Calculated properties

With DFT (r2SCAN), we obtain for Br₁₂CdCs₄Pb₃ (space group No. 229) (remark: doubtful: the cell and its end members may not have kept one structure) a ΔH_mix relative to CsPbBr₃ (Pm-3m) and CsCdBr₃ (Pm-3m) of 3.779 meV per atom. With PET-OMat-S (machine-learned potential), we obtain for the (11-20) face of Co₂Cu₂Ni₃ (space group No. 160) (t_film = 3.7 Å) a γ_surf of 2.23 J m⁻². With DFT (PBE), we obtain for the (11-20) face of CNNbW (space group No. 156) (t_film = 4.4 Å) a WF of 4.12 eV. Calculations on the (11-20) face of CdHg₂S₃ (space group No. 156) (t_film = 8.5 Å) with AM05 yield an electron affinity of 4.73 eV. Calculations on the (100) face of CaCdF₄ (space group No. 12) (t_film = 6.2 Å) with DFT (PBEsol) yield an ionisation energy of 8.05 eV. With DFT (PBE), we obtain for PdSiW (space group No. 62) an E_form of -0.19 eV atom⁻¹. Calculations on a neutral Ge vacancy defect (Vac_{Ge}) in GeO₆Si₂ (space group No. 5) (simulation box of 36 atoms) with DFT (PBE) yield a M_tot per cell of 4 μ_B and a highest spin magnetic moment among all atomic sites of 0.536 μ_B. Calculations on GaMg₂P₄V (space group No. 82) with HSEsol yield a calculated maximum gap around the Fermi energy of 0.679 eV and a calculated energy of the lowest unoccupied state relative to the highest occupied state of 0.679 eV.